DFT results

compound  space group  system  functional  remark  result  experiment
Fe2(TeO3)3  Pnma  -  r²SCAN  -  magnetization M 0.00 μB/atom  -
ZrNi4Zn(111) slab  F-43m  nonmagnetic calculation  r²SCAN  -  surface energy per unit area 2.14 J m⁻²  -
Mo5O12  P213  -  r2SCAN+U  -  modulus of rigidity 27 GPa; E 69 GPa  -
chalcopyrite MgSiP2  I-42d  -  r²SCAN  -  density 2.28 g/cm³; decomposition energy (negative if stable) -76 meV atom⁻¹; cohesive energy per atom 3.82 eV/atom  density = 2.29 g/cm³ (chalcopyrite, from lattice constants)
MgSiAs2(120) slab  Pna21  -  r²SCAN  -  surface energy per unit area 0.66 J m⁻²  -
BiIn2O3F3  P21/c  -  G0W0@r2SCAN (with r2SCAN's spin-orbit coupling added)  -  theoretical G0W0+SOC direct band gap 4.09 eV; theoretical ΔEg (direct minus fundamental, SOC-corrected G0W0) 0.10 eV  -
Sc2Ge2O7(110) slab  C2/c  -  r²SCAN  -  surface energy per unit area 0.97 J m⁻²  -
RuPd  P4/nmm  -  r²SCAN  -  formation energy from the elements 0.08 eV/atom  -
GaAl3Te6  P1  -  r2SCAN+rVV10  -  density 4.82 g/cm³  -
LiAg3Ge2O6  P63/mcm  -  r²SCAN  -  formation energy from the elements -1.34 eV/atom  -
Cu3O  P-31m  -  SCAN  -  density 8.07 g/cm³; N(EF) 0.21 per eV per atom  -
Li2Ca2MgSiN4  P21/m  -  r²SCAN  -  magnetization M 0.00 μB/atom  -
Sr4RuO6  R-3c  -  HSE06  -  theoretical band gap Eg 1.94 eV  -
Zn(OH)F(100) slab  Pnma  -  r²SCAN  -  surface energy per unit area 0.53 J m⁻²  -
Hg3Cd2Be5Te10  C2  -  r2SCAN+rVV10  -  magnetization M 0.00 μB/atom  -
Sr2PtBON  P4/nmm  -  r2SCAN+rVV10  -  formation energy from the elements -1.73 eV/atom  -
Ta3NbW2Re4  I4/mmm  (118) surface  r²SCAN  -  surface energy per unit area 3.52 J m⁻²  -
GdFe15InSi15O48  P1  -  HSEsol  -  mean atomic volume 11.0 Å³ per atom  -
Ca3Al2Hf2SiO12  I-42d  -  HSE06  -  theoretical band gap Eg 6.43 eV  -
BeRh2O4  Pnma  -  HSE06  -  theoretical direct band gap 3.00 eV; density 6.68 g/cm³; decomposition energy (negative if stable) 70 meV atom⁻¹  -
LaPrNi8Ru2  Pmmm  -  r²SCAN  4f levels left out  theoretical band gap Eg 0.00 eV  -
MgTiN2  R-3m  -  PBEsol  -  modulus of rigidity 164 GPa; E 392 GPa  -
Ag12Ti5SnS18  C2221  chlorine dopant on a sulfur site  the study of a defect (r2SCAN+rVV10, against HSE06's band edges, with one trapped carrier's self-interaction removed)  -  formation energy of the defect with the Fermi level at mid-gap, under growth conditions that favour it 0.29 eV  -
Mo4Cr4Tc4Si23  P1  -  a learned potential, on a structure that the potential relaxed and DFT didn't  -  equilibrium volume V0 from ML force field relaxation only (no DFT relaxation) 12.80 Å³ per atom; E_f (MLIP energy and geometry, not DFT-relaxed) -0.385 eV/atom; MLIP energy above competing phases (MLIP-relaxed structure, no DFT relaxation) 46 meV atom⁻¹  -
InGaAs2  Pmc21  -  r2SCAN+rVV10  -  theoretical band gap Eg 0.40 eV  Ga0.5In0.5As (alloy, F-43m): band gap = 0.72 eV (polycrystal, 300 K, direct, n = 5e16 to 2.5e18 cm-3, photoconductivity)
Th5AgIn2  I4/mcm  (411) surface  r²SCAN  -  work function Φ 3.49 eV  -
AgCuMgSiTe4  I-4  -  HSE06  -  theoretical direct band gap 1.51 eV; theoretical band gap with SOC 1.29 eV; density 5.15 g/cm³; decomposition energy (negative if stable) 11 meV atom⁻¹  -
Ag2SnSe2S  Cmc21  -  HSE06  -  theoretical band gap Eg 0.82 eV  -
MgFe5O9  P-1  -  r2SCAN+U  the magnetic order is undecided  magnetization M 0.27 μB/atom  -
NbWO4(001) slab  Pbcn  -  r²SCAN  -  surface energy per unit area 1.26 J m⁻²  -
Fe2GaB  P-6m2  -  r²SCAN  -  mean atomic volume 11.0 Å³ per atom  -
Sr19CuIn12  Pm  -  r²SCAN  -  mean atomic volume 38.5 Å³ per atom  -